First-principles data

1. interstitial O in a stack of orthorhombic Hf0.5Zr0.5O2 between TiN(111) electrodes with 5.6 more O per nm², 2.6 Å inside the electrode from interface 1, 6.3×10¹³ per cm²: DFT (PBEsol) (remark: one site in one model) Bader charge of the O atom -1.14 e